DFT results

[PBEsol] AuCu3-type In3Sc (space group Pm-3m, #221): Hill-averaged shear modulus GH = 27.01 GPa, Young's modulus (Voigt–Reuss–Hill average) = 71.25 GPa, second-order elastic constant C11 = 103.2 GPa, second-order elastic constant C12 = 46.72 GPa, second-order elastic constant C44 = 26.21 GPa, νH = 0.319
[PBEsol] H4K4NiPt (space group P4/mmm, #123), uniaxial strain ε = -3% along [110]: lowest optical phonon frequency at Γ (imaginary shown as negative) = 32.13 cm⁻¹